Computed values

Crystal  Method  Remark  Result
GaSe/GaGeTe vdW heterojunction  HSE06 with r²SCAN's spin-orbit shift  -  calculated bandgap of GaGeTe 1.585 eV; calculated bandgap of GaSe 2.983 eV
interface of MgS1−xTex (x = 0.25) with HgxCd1−xS (x = 0.6875) on InP(001)  HSE06 with spin–orbit coupling  -  conduction band step from MgS0.75Te0.25 to Hg0.6875Cd0.3125S -2.133 eV; valence band step from Hg0.6875Cd0.3125S to MgS0.75Te0.25 -0.141 eV; calculated bandgap of MgS0.75Te0.25 3.087 eV; calculated bandgap of Hg0.6875Cd0.3125S 0.813 eV
KN3(112) (I4/mcm) deposited on TiO2(112) (I41/amd)  r²SCAN+rVV10  -  ideal work of separation (W_sep) 0.64 J/m^2; minimum interfacial distance 2.17 Å; interface dipole -2.38 eV
amorphous Zr0.6Ta0.4O2.2 on GaP  r²SCAN with hybrid band edges  a learned potential made the glass; this method failed its lab check  conduction band offset (Zr0.6Ta0.4O2.2 minus GaP) 0.908 eV; valence band offset (barrier for holes from GaP into Zr0.6Ta0.4O2.2) 2.342 eV
Immm Nb3B4(001) on P42/mnm MgF2(110)  r²SCAN+rVV10  this method failed a lab check: work of separation  ideal work of separation (W_sep) 1.11 J/m^2
PdSn3 on AlGaAs2(001)  r²SCAN with HSE06 band edges  this method failed its lab check  n-SBH 0.91 eV; p-SBH 0.82 eV
Ta5Si3(110) (I4/mcm) deposited on FeAs2(010) (Pnnm)  r²SCAN+rVV10  this method failed a lab check: work of separation  ideal work of separation (W_sep) 2.98 J/m^2
Ag(001) coating on layered boron nitride-structured BN(0001)  r²SCAN+rVV10  -  separation between the metal and substrate slabs 3.39 Å
interface of InxGa1−xAs (x = 0.3125) with InxAl1−xP (x = 0.6875) on InP(110)  HSE06 with spin–orbit coupling  -  conduction band step from In0.3125Ga0.6875As to In0.6875Al0.3125P 0.623 eV; valence band step from In0.6875Al0.3125P to In0.3125Ga0.6875As 0.552 eV; calculated bandgap of In0.3125Ga0.6875As 0.537 eV; calculated bandgap of In0.6875Al0.3125P 1.712 eV
RuO2(110) (P42/mnm) deposited on Li3Sb(110) (Fm-3m)  r²SCAN+rVV10  -  minimum interfacial distance 1.78 Å; interface dipole 1.03 eV
Cr3Ge on 4H-SiC(0001)  r2SCAN meta-GGA  -  interfacial energy 2.44 J/m^2
Ru(0001) (P63/mmc) deposited on CaMg2N2(0001) (P-3m1)  r²SCAN+rVV10  -  minimum interfacial distance 2.73 Å; interface dipole 2.14 eV
Ti3Rh gate on a-Al2O3  r²SCAN with HSE06 band edges  a learned potential made the glass; doubtful  p-SBH 4.626 eV
ML WS2 in contact with TaSe2  r²SCAN+rVV10 with HSE06 band edges  this method failed a lab check: a barrier's change between two contacts, against spectra  n-SBH 1.666 eV; p-SBH 0.40 eV
SrF2(110) (Fm-3m) deposited on Au(110) (Fm-3m)  r²SCAN+rVV10  this method missed its lab check  out-of-plane static permittivity of the film's bulk crystal 6.49; bulk-crystal electronic permittivity of the film material in the film's out-of-plane direction 2.18
P63mc ZnO(10-10) on Fm-3m NaF(100)  r²SCAN+rVV10 with HSE06 band edges  -  valence band step from NaF to ZnO 3.01 eV; conduction band step from NaF to ZnO -3.31 eV